DFT results

Calculations on MgZrZn in I4mm with DFT-r2SCAN yield a bulk modulus of 73 GPa.